DFT results

[transition-state theory on rev-vdW-DF2//r²SCAN+rVV10] methylated amorphous SiO2 with 2.8 × 10¹⁴ Si-CH3/cm² and 1.4 × 10¹⁴ OH/cm² (SiOCH model), phenol adsorbed, 1.45 nm² cell (remark: not checked against measurements; one patch of a glass that a learned potential made; the slab may have a lower form): Arrhenius activation energy of molecular desorption at 250 °C = 0.69 eV, log10 of the first-order rate constant for molecular desorption in s⁻¹ at 150 °C = 9.3, log10 of the first-order rate constant for molecular desorption in s⁻¹ at 250 °C = 10.9, log10 of the first-order rate constant for molecular desorption in s⁻¹ at 350 °C = 11.9, log10 of the first-order rate constant for molecular desorption in s⁻¹ at 450 °C = 12.7
[transition-state theory on HSE06-D3(BJ)//r²SCAN+rVV10] non-crystalline Si3N4 with 4.3 surface NH2 and 4.3 surface NH per square nanometer, methoxo(methyl)bis(methylcyclopentadienyl)hafnium adsorbed on a full inhibitor layer of acetic acid (bound by AcOH + NH2* → C2H3O2* + NH3; 4.3 per nm²), 1.16 nm² cell (remark: not checked against measurements; one patch of a glass that a learned potential made; the slab has a lower form; with estimated vibrations): Arrhenius activation energy of molecular desorption at 250 °C = 0.76 eV, log10 of the first-order rate constant for molecular desorption in s⁻¹ at 150 °C = 9.7, log10 of the first-order rate constant for molecular desorption in s⁻¹ at 250 °C = 11.5, log10 of the first-order rate constant for molecular desorption in s⁻¹ at 350 °C = 12.6